DFT results

At the DFT-HSE06 level, Li2TlPO4 (I-42m) (-0.5% uniaxial strain along [100]) shows a cell parameter along the c axis of 7.282 Å, a density of 5.147 g/cm3, an average nearest-neighbor distance ⟨dNN⟩ of 1.835 Å, a shortest O–neighbor distance in the first coordination shell of 1.549 Å, a d_max from O to its first coordination shell of 1.549 Å and a mean lateral strain ε_lat of 0.226 %.
At the SevenNet-l3i5+D3(BJ) (machine-learned potential) level, Ar (Pm-3n) (remark: without LO-TO splitting) shows a highest phonon wavenumber at q = 0 (without LO–TO splitting) of 57 cm-1.
According to HSE06+BSE, Mg₂O₆TiZr (C2/m) has a real part of the complex refractive index at 589 nm with excitonic effects of 2.285.
According to DFT-r2SCAN, Mo6IrAl (P4/mmm) has a N(E) within ~0.2 eV of EF of 0.778 states/eV per atom.
According to DFT-PBEsol, GaInSe₃ (Cc) has a computed Eg of 0.8 eV.
At the HSE06+D3 level, As₂S₆Ti (R3) (under biaxial strain of +1.5% in the (0001) plane, other dimensions fixed) shows a computed Eg of 2.3 eV.
According to DFT-PBEsol, BiLuO₈V₂ (I-4) has a density of 7.151 g/cm3, an average nearest-neighbor distance ⟨dNN⟩ of 1.830 Å, a lattice constant a of 5.030 Å, a cell parameter along the c axis of 11.27 Å and an average of the 8 shortest interatomic distances from the Bi site of 2.419 Å.
According to DFT (LDA), Al₂Cd₃Te₆ (R3) has a volume of 32 A^3/atom.